Simulation summary

formula	space group	system	functional	energy of formation [eV]	expt.
orthorhombic AuBaGe3Sr	Fmmm, #69	neutral V_Au, Au-rich	r²SCAN	1.4	-
monoclinic IrMgO4	P2_1/c, #14	neutral V_O, O-rich	r²SCAN	2.0	-
PtZnGa	Pnma	neutral Ga vacancy, Ga-rich	r²SCAN	1.5	-
Pt	Fm-3m	neutral Pt vacancy, Pt-rich	r2SCAN+rVV10	0.7	Pt (fcc, Fm-3m): vacancy formation energy 1.5 eV